Computed values

Task: estimate the r2SCAN+D3(BJ) result for triclinic C15H10O2 (P-1, #2) (remark: doubtful).
Answer: mean electron mass 3.44 m_e

Q: What does r2SCAN+rVV10 give for monoclinic C5FeO5 (C2/c, #15) (under 6 GPa)?
A: The mean electron mass is 3.29 m_e.

Task: estimate the r2SCAN+D3(BJ) result for monoclinic C7H3F2P (P21/m, #11).
Answer: mean electron mass 2.68 m_e

Task: estimate the TPSS result for rhombohedral SrBi2TiO6 (R3, #146) (remark: doubtful).
Answer: mean electron mass 1.88 m_e

Task: estimate the HSE06 hybrid DFT result for magnesium metasilicate post-perovskite (uniaxial [100] strain of +2.4%, laterally clamped).
Answer: mean electron mass 0.38 m_e

Task: estimate the r2SCAN meta-GGA result for AgGaS2 (R-3m) (+0.75% shear strain between [11-20] and [1-100]) (remark: doubtful).
Answer: mean electron mass 0.33 m_e

Q: What does DFT-LDA give for wurtzite AlP (P63mc) (-2.25% biaxial strain in the (0001) plane) (remark: doubtful)?
A: The mean electron mass is 0.33 m_e.

Q: What does DFT (PBEsol) give for Cu2C2N2TeSe (P3m1)?
A: The mean electron mass is 0.41 m_e.

Task: estimate the vdW-DF3-opt2 result for urea phase IV (CH4N2O).
Answer: mean electron mass 0.92 m_e

Task: estimate the DFT (PBEsol) result for AgBiS2 (R-3m).
Answer: mean electron mass 0.26 m_e

Q: What does r2SCAN meta-GGA give for Cs6OSe2 (P-3m1) (at 1.5 GPa)?
A: The mean electron mass is 0.47 m_e.

Q: What does TASK give for rhombohedral NaAgC2N2 (R-3m, #166)?
A: The mean electron mass is 0.67 m_e.

Q: What does TM give for orthorhombic Ga7P3As3Sb (Imm2, #44)?
A: The mean electron mass is 0.09 m_e.

Q: What does r2SCAN meta-GGA give for monoclinic HgZn3SSe3 (Cm, #8)?
A: The mean electron mass is 0.10 m_e.

Task: estimate the SCAN result for rhombohedral In3GaAl3P7 (R3m, #160).
Answer: mean electron mass 0.16 m_e

Task: estimate the DFT (PBEsol) result for monoclinic BaLaNiSbO6 (Cm, #8) (lattice fixed to that of BaLaNiBiO6) (remark: doubtful).
Answer: mean electron mass 2.09 m_e

Q: What does r2SCAN meta-GGA give for rhombohedral Zn2HfPbO6 (R3, #146)?
A: The mean electron mass is 0.31 m_e.

Q: What does N12 give for orthorhombic digallium pentatelluride (Ga2Te5) (Cmc21, #36) (remark: doubtful)?
A: The mean electron mass is 0.32 m_e.

Q: What does HSE06 hybrid DFT give for cubic KCdF3 (Pm-3m) (on the lattice of RbCdF3)?
A: The mean electron mass is 0.47 m_e.

Task: estimate the rev-vdW-DF2 result for orthorhombic InAl3P3Sb (Pmm2, #25) ([001] axis strained uniaxially by +1%) (remark: doubtful).
Answer: mean electron mass 0.19 m_e

Task: estimate the r2SCAN+D4 result for monoclinic C12H12S4 (P21/c, #14) (under 3 GPa).
Answer: mean electron mass 6.29 m_e

Task: estimate the DFT (PBEsol) result for monoclinic RbNaCu4Cl4I2 (Pm, #6).
Answer: mean electron mass 0.35 m_e

Q: What does r2SCAN+rVV10 give for montroydite (HgO) (Pnma) (+1.5% uniaxial strain along [100], other dimensions held)?
A: The mean electron mass is 1.31 m_e.

Task: estimate the r2SCAN meta-GGA result for triclinic C10H4Cl2N2S (P-1, #2) (under 1.5 GPa) (remark: doubtful).
Answer: mean electron mass 2.19 m_e